DFT results

Within PBEsol+SOC, cubic Ti7GaN2 in Fm-3m is found to have a D(E) averaged from about 0.2 eV below to about 0.2 eV above E_F of 1.024 states/eV per atom.
C2GeSi in R3m (-1% biaxial strain in the (0001) plane) was studied in GFN1-xTB (tight binding), where its D(E) averaged from about 0.2 eV below to about 0.2 eV above E_F equals 0.282 states/eV per atom.
orthorhombic Au4InSb3 in Cmmm (+0.75% biaxial strain in the (010) plane) was studied in LDA, where its D(E) averaged from about 0.2 eV below to about 0.2 eV above E_F equals 0.456 states/eV per atom.
tetragonal Sn2NbPbO6 in P4mm (on the lattice of Sn2TiPbO6) was studied in PBEsol, where its D(E) averaged from about 0.2 eV below to about 0.2 eV above E_F equals 0.220 states/eV per atom.